tetragonal P42/nmc phase of ZrO2 with Gd (3.12% of cation sites) and Ga (3.12% of cation sites), charge-balanced by vacancies on 1.56% of the O sublattice, cell and ions relaxed to zero stress, single Zr30GdGaO63 SQS cell | r2SCAN (remark: the same calculation in r2SCAN+rVV10 missed its lab check) | average clamped static dielectric constant 47.2 | smallest eigenvalue of the static εr tensor at zero strain change 19.7 | middle principal static relative permittivity at fixed strain 58.8 | maximum principal value of the clamped static dielectric tensor (constant strain) 63.2
polar orthorhombic (Pca21) HfO2 with Be on 3.12% of the cation sites and compensating vacancies on 1.56% of the O sites, (001) film, in-plane biaxial strain 0%, a single quasi-random Hf31BeO63 configuration | PBEsol (remark: not checked against measurements) | average clamped static dielectric constant 22.4 | static dielectric constant perpendicular to the film plane at constant strain 23.1 | ⟨ε∞⟩ 5.05 | static k value along the long a-axis at fixed strain 19.7 | ε22^S (static) 24.5 | ε33^S (static, polar axis c) 23.1
polar orthorhombic (Pca21) Hf0.5Zr0.5O2 with Gd on 6.25% of the cation sites and compensating vacancies on 1.56% of the O sites, (111) film, in-plane biaxial strain +2%, a single quasi-random Hf15Zr15Gd2O63 configuration | LDA (remark: not checked against measurements) | average clamped static dielectric constant 26.2 | static dielectric constant perpendicular to the film plane at constant strain 25.3 | ⟨ε∞⟩ 5.25 | static k value along the long a-axis at fixed strain 21.6 | ε22^S (static) 27.5 | ε33^S (static, polar axis c) 29.4
monoclinic ZrO2, space group P21/c, doped with magnesium (3.12% of cation sites) and containing 1.56% compensating oxygen vacancies, +2% biaxial strain relative to the polar phase's (001) plane, lowest-energy orientation for this phase, one Zr31MgO63 SQS cell | r²SCAN+rVV10 (remark: not checked against measurements) | average clamped static dielectric constant 19.2 | low-frequency clamped dielectric constant normal to the film, long and twofold axes in-plane 21.3 | ⟨ε∞⟩ 4.78 | smallest eigenvalue of the static εr tensor at zero strain change 16.4 | middle principal static relative permittivity at fixed strain 19.7 | maximum principal value of the clamped static dielectric tensor (constant strain) 21.3
monoclinic HfO2, space group P21/c, doped with strontium (6.25% of cation sites) and containing 3.12% compensating oxygen vacancies, -2% biaxial strain relative to the polar phase's (001) plane, lowest-energy orientation for this phase, one Hf30Sr2O62 SQS cell | r²SCAN+rVV10 (remark: not checked against measurements) | average clamped static dielectric constant 17.3 | static permittivity normal to the film at fixed strain, with its long axis along the film's normal and its twofold axis in the film's plane 15.3 | ⟨ε∞⟩ 4.52 | smallest eigenvalue of the static εr tensor at zero strain change 14.8 | middle principal static relative permittivity at fixed strain 17.5 | maximum principal value of the clamped static dielectric tensor (constant strain) 19.6
tetragonal (P42/nmc) HfO2 with Mg on 3.12% of the cation sites and compensating vacancies on 1.56% of the O sites, clamped to the polar phase's (001) plane at -2% biaxial strain, in its own lowest orientation, one quasi-random Hf31MgO63 cell | PBEsol (remark: the same calculation in r2SCAN+rVV10 missed its lab check; the tetragonal cell is distorted, and is tetragonal only on average; the cell is held, and may deform if free; functionals disagree widely) | average clamped static dielectric constant 52.9 | through-thickness static dielectric constant κ at constant strain, for a film with its fourfold axis along the normal 19.6 | smallest eigenvalue of the static εr tensor at zero strain change 19.4 | middle principal static relative permittivity at fixed strain 60.7 | maximum principal value of the clamped static dielectric tensor (constant strain) 78.7
Y–Si co-doped polar o-phase ZrO2 (Pca2_1) with Y on 6.25% and Si on 3.12% of cation sites, compensated by vacancies on 1.56% of O sites, cell and ions relaxed to zero stress, single Zr29Y2SiO63 SQS cell | r²SCAN+rVV10 | average clamped static dielectric constant 26.6 | static k value along the long a-axis at fixed strain 21.3 | ε22^S (static) 27.1 | ε33^S (static, polar axis c) 31.4
rutile TiO2–HfO2 with (101) superlattice ordering, 1 and 1 cation planes in turn, stress-free, space group Pc, the ideal rutile cell's axes, single domain at 0 K and fixed strain | LDA (remark: the same calculation in r2SCAN+rVV10 missed its lab check; the cell is polar, so this may be a frozen ferroelectric's response; undoped rutile TiO2 comes out much too soft) | average static dielectric constant 51.6 | static dielectric constant along the stacking direction 50.2 | static relative permittivity along the a axis 45.8 | static dielectric constant along b 56.6 | static dielectric constant along c 52.3
perovskite CaHfO3, (110) film at +2% biaxial strain, space group Pnma, pseudocubic axes a ≤ b, single domain at 0 K and fixed strain | PBEsol (remark: not checked against measurements) | average static dielectric constant 37.5 | out-of-plane static dielectric constant 26.5 | static relative permittivity along the a axis 26.0 | static dielectric constant along b 26.0 | static dielectric constant along c 60.6
gadolinium and tantalum co-doped tetragonal-phase Hf0.5Zr0.5O2 (P42/nmc), at 12.5% and 12.5% of cation sites, respectively, cell and ions relaxed to zero stress, single Hf12Zr12Gd4Ta4O64 SQS cell | r2SCAN (remark: the same calculation in r2SCAN+rVV10 missed its lab check; the tetragonal cell is distorted, and is tetragonal only on average) | average clamped static dielectric constant 47.4 | smallest eigenvalue of the static εr tensor at zero strain change 23.1 | middle principal static relative permittivity at fixed strain 47.0 | maximum principal value of the clamped static dielectric tensor (constant strain) 72.0
polar Pca2₁ HfO2 with cation-site Sc and anion-site H fractions of 3.12% and 1.56% respectively, cell and ions relaxed to zero stress, single Hf31ScO63H SQS cell | PBEsol | average clamped static dielectric constant 22.1 | static k value along the long a-axis at fixed strain 19.7 | ε22^S (static) 24.2 | ε33^S (static, polar axis c) 22.3
magnesium and tantalum co-doped tetragonal-phase ZrO2 (P42/nmc), at 3.12% and 6.25% of cation sites, respectively, cell and ions relaxed to zero stress, single Zr29Ta2MgO64 SQS cell | r²SCAN+rVV10 (remark: this method missed its lab check; functionals disagree widely) | average clamped static dielectric constant 62.3 | smallest eigenvalue of the static εr tensor at zero strain change 19.0 | middle principal static relative permittivity at fixed strain 73.3 | maximum principal value of the clamped static dielectric tensor (constant strain) 94.7
t-phase ZrO2 (P42/nmc) with 6.25% Gd (cation-site basis) and 1.56% compensating O vacancies (O-site basis), +2% biaxial strain relative to the polar phase's (111) plane, lowest-energy orientation for this phase, one Zr30Gd2O63 SQS cell | LDA (remark: the same calculation in r2SCAN+rVV10 missed its lab check; the tetragonal cell is distorted, and is tetragonal only on average; functionals disagree widely) | average clamped static dielectric constant 39.4 | out-of-plane static dielectric constant (constant strain, fourfold axis ~55° from the surface normal) 27.2 | smallest eigenvalue of the static εr tensor at zero strain change 22.1 | middle principal static relative permittivity at fixed strain 33.3 | maximum principal value of the clamped static dielectric tensor (constant strain) 62.6
t-phase HfO2 (P42/nmc) with 18.8% Y (cation-site basis) and 4.69% compensating O vacancies (O-site basis), cell and ions relaxed to zero stress, single Hf26Y6O61 SQS cell | HSE06 (remark: the same calculation in r2SCAN+rVV10 missed its lab check; the tetragonal cell is distorted, and is tetragonal only on average; linear only in small fields; nearer to cubic than to tetragonal) | average clamped static dielectric constant 28.3 | smallest eigenvalue of the static εr tensor at zero strain change 24.6 | middle principal static relative permittivity at fixed strain 25.6 | maximum principal value of the clamped static dielectric tensor (constant strain) 34.7
polar orthorhombic (Pca21) Hf0.5Zr0.5O2 with Ca on 3.12% of the cation sites and compensating vacancies on 1.56% of the O sites, (001) film at +2% biaxial strain, one quasi-random Zr16Hf15CaO63 cell | LDA (remark: not checked against measurements) | average clamped static dielectric constant 24.9 | static dielectric constant perpendicular to the film plane at constant strain 25.4 | ⟨ε∞⟩ 5.26 | static k value along the long a-axis at fixed strain 21.6 | ε22^S (static) 27.7 | ε33^S (static, polar axis c) 25.4
rutile TiO2 with 1 Sc for Ti and 1 interstitial H in 16 formula units, lowest arrangement found, stress-free, space group P1, the ideal rutile cell's axes a ≤ b, single domain at 0 K and fixed strain | LDA (remark: the same calculation in r2SCAN+rVV10 missed its lab check; the rutile cell can't hold a distortion that may lower it; functionals disagree on how polar it is; the cell is polar, so this may be a frozen ferroelectric's response; undoped rutile TiO2 comes out much too soft) | average static dielectric constant 171 | static relative permittivity along the a axis 115 | static dielectric constant along b 140 | static dielectric constant along c 259
P21/c Hf0.5Zr0.5O2 with 3.12% of the cations replaced by Ce, cell and ions relaxed to zero stress, single Zr16Hf15CeO64 SQS cell | HSE06 | average clamped static dielectric constant 18.5 | smallest eigenvalue of the static εr tensor at zero strain change 15.7 | middle principal static relative permittivity at fixed strain 19.1 | maximum principal value of the clamped static dielectric tensor (constant strain) 20.8
P21/c ZrO2 with 18.8% of the cations replaced by Si, cell and ions relaxed to zero stress, single Zr26Si6O64 SQS cell | r²SCAN+rVV10 (remark: the monoclinic phase is strongly distorted; a more distorted form of the stress-free monoclinic phase is lower) | average clamped static dielectric constant 20.4 | smallest eigenvalue of the static εr tensor at zero strain change 17.1 | middle principal static relative permittivity at fixed strain 19.9 | maximum principal value of the clamped static dielectric tensor (constant strain) 24.1
yttrium and niobium co-doped tetragonal-phase HfO2 (P42/nmc), at 6.25% and 6.25% of cation sites, respectively, 0% biaxial strain relative to the polar phase's (001) plane, lowest-energy orientation for this phase, one Hf28Y2Nb2O64 SQS cell | LDA (remark: the same calculation in r2SCAN+rVV10 missed its lab check; the tetragonal cell is distorted, and is tetragonal only on average) | average clamped static dielectric constant 45.9 | static permittivity normal to the film at fixed strain, with its fourfold axis in the film's plane 58.0 | smallest eigenvalue of the static εr tensor at zero strain change 19.3 | middle principal static relative permittivity at fixed strain 56.2 | maximum principal value of the clamped static dielectric tensor (constant strain) 62.3
Sn-doped monoclinic HfO2 (P21/c) with 6.25% of cation sites doped and uncompensated O vacancies on 3.12% of O sites, cell and ions relaxed to zero stress, single Hf30Sn2O62 SQS cell | PBEsol (remark: not checked against measurements) | average clamped static dielectric constant 19.5 | ⟨ε∞⟩ 5.19 | smallest eigenvalue of the static εr tensor at zero strain change 16.5 | middle principal static relative permittivity at fixed strain 20.2 | maximum principal value of the clamped static dielectric tensor (constant strain) 21.7
monoclinic (P21/c) HfO2 where La and Si occupy 6.25% and 3.12% of the cation sites and compensating vacancies occupy 1.56% of the O sites, cell and ions relaxed to zero stress, single Hf29La2SiO63 SQS cell | HSE06 | average clamped static dielectric constant 17.8 | smallest eigenvalue of the static εr tensor at zero strain change 15.0 | middle principal static relative permittivity at fixed strain 18.2 | maximum principal value of the clamped static dielectric tensor (constant strain) 20.2
perovskite (CaTiO3)_8 containing 5 substitutional Hf at Ti positions, one SQS supercell relaxed to zero stress, P1 symmetry, apc ≤ bpc ≤ cpc, monodomain, fixed-strain response at T = 0 K | r²SCAN+rVV10 with PBEsol's Born charges and ε∞ (remark: this method missed its lab check; the cell is polar, so this may be a frozen ferroelectric's response; r2SCAN+rVV10 overestimates undoped CaTiO3's permittivity) | average static dielectric constant 36.6 | static relative permittivity along the a axis 37.2 | static dielectric constant along b 41.2 | static dielectric constant along c 31.3
polar Pca2₁ Hf0.5Zr0.5O2 with cation-site Ga and anion-site F fractions of 6.25% and 3.12% respectively, cell and ions relaxed to zero stress, single Hf15Zr15Ga2O62F2 SQS cell | r2SCAN | average clamped static dielectric constant 23.6 | static k value along the long a-axis at fixed strain 20.3 | ε22^S (static) 25.4 | ε33^S (static, polar axis c) 25.2
P21/c HfO2 with 6.25% of the cations replaced by Si, -2% biaxial strain relative to the polar phase's (111) plane, lowest-energy orientation for this phase, one Hf30Si2O64 SQS cell | r²SCAN+rVV10 (remark: not checked against measurements; the monoclinic phase is strongly distorted) | average clamped static dielectric constant 20.6 | low-frequency clamped dielectric constant normal to the film, long axis at about 55° and twofold axis at about 55° to the normal, normal within its acute angle 18.9 | ⟨ε∞⟩ 4.50 | smallest eigenvalue of the static εr tensor at zero strain change 14.8 | middle principal static relative permittivity at fixed strain 20.3 | maximum principal value of the clamped static dielectric tensor (constant strain) 26.9